{"formula": "intermetallic Cu8GaAl2", "sg": "C2/m", "xc": "DFT-r2SCAN", "G [GPa]": 48.4, "Young's modulus [GPa]": 131, "Poisson ratio": 0.35, "ρ_calc [g/cm³]": 7.82, "bulk modulus B [GPa]": 148, "universal anisotropic index": 4.6}
{"formula": "Ta3BC2", "sg": "I4/mmm", "xc": "DFT-r2SCAN", "average imaginary part of the interband relative permittivity (800–2500 nm)": 12}